Calculated properties

Compound; Space group; System; Theory; Remark; Highest zone-center phonon frequency [cm⁻¹]
PdNiIn2; Fm-3m; -; DFT-PBEsol; without LO-TO splitting; 160
NbPt2; Immm; -; HISS; without LO-TO splitting; 207
Zn3Sc2Os; P4/mmm; on the lattice of Mg3Sc2Os; DFT-PBEsol; without LO-TO splitting; 256
KPbSb; P6_3mc; -; PET-MAD-S 1.6+D3(BJ) (machine-learned potential); without LO-TO splitting; 153